formula, symmetry, functional, remark, ΔH_f [eV/atom], expt.
MoCuNi2, "I-4m2, No. 119", r²SCAN+rVV10, -, 0.2, -
LaRh2Si2P, I4/mmm, DFT-LDA, -, -0.9, -
TiRhAl, "P6_3/mmc, No. 194", r2SCAN meta-GGA, -, -0.8, -
HfMo2Se5Te, "Cm, No. 8", DFT-LDA, doubtful: it includes the strain energy of another functional's geometry, -0.7, -
Ni2CuIn, "P4/mmm, No. 123", SevenNet-l3i5 (machine-learned potential), -, -0.1, -
AuSnSb2, Cmmm, r2SCAN meta-GGA, -, 0.0, -
Rb2NaLiSe2, P-4m2, r²SCAN-L, -, -1.3, -
Ti3GeTe8, "P2, No. 3", DFT (PBEsol), -, -0.4, -
Pt3S2SeOTe2, "Cm, No. 8", optB86b-vdW, doubtful: it includes the strain energy of another functional's geometry, -0.4, -
SrAuSi, "P6_3/mmc, No. 194", HSE06 hybrid DFT, doubtful: it includes the strain energy of another functional's geometry, -0.6, -
Cu3Sn4, C2/m, HSE06 hybrid DFT, -, 0.0, -
ZnFeSb, "P4/nmm, No. 129", r2SCAN meta-GGA, "doubtful: a missing or small moment may come from starting with too little spin, or none", 0.2, -
Y4CNO2, I4/mmm, r²SCAN+rVV10, doubtful: it includes the strain energy of another functional's geometry, -2.4, -
Al7P2As3Sb2, "R3m, No. 160", DFT (PBEsol), -, -0.3, -
BaTlO6I, "P312, No. 149", DFT (PBEsol), -, -1.2, -
Ba2Rh, P63mc, optB88-vdW, -, -0.3, -
CaLiScIn, "F-43m, No. 216", SevenNet-l3i5 (machine-learned potential), -, -0.2, -
WCo2Ni, "I4/mmm, No. 139", r2SCAN meta-GGA, -, 0.1, -
ZrTi2Pd3Zn6, "Imm2, No. 44", TM, doubtful: it includes the strain energy of another functional's geometry, -0.4, -
Nb2WSi6, "C222, No. 21", rev-vdW-DF2, doubtful: it includes the strain energy of another functional's geometry, -0.4, -
KAg3Se2, P-3m1, r²SCAN+D3(BJ), doubtful: it includes the strain energy of another functional's geometry, -0.4, -
barium oxide, "F-43m, No. 216", HSE06 hybrid DFT, doubtful: it includes the strain energy of another functional's geometry, -2.6, BaO (Fm-3m): formation enthalpy -559 kJ/mol (298 K)
AlGaSi2O6, "P31m, No. 157", DFT (PBEsol), -, -2.6, -
Ba2Cu2O3, "C2/m, No. 12", rev-vdW-DF2, -, -1.8, -